Calculated properties

compound	symmetry	case	theory	remark	result
CsRbSiH6	F-43m	-	HISS+SOC	doubtful: it includes the strain energy of another functional's geometry	mixing energy relative to Cs₂SiH₆ and Rb₂SiH₆ in the Fm-3m structure 4.392 meV atom⁻¹
ScNi₄Cu	No. 216	at 4 GPa	r2SCAN+rVV10	-	cell volume per atom 12 Å3/atom
CoCuIn₃	No. 156	+1% biaxial strain in the (11-20) plane	PBEsol+DMFT	-	maximum long-time d-shell magnetic moment in the paramagnetic phase 0.217 Bohr magnetons; maximum instantaneous local moment of a d shell 1.400 Bohr magnetons; quasi-particle mass in units of the bare band mass 1.367
Sr₃SiO₅	No. 215	-	AM05	-	harmonic mean of the directional hole effective masses 1.311 m₀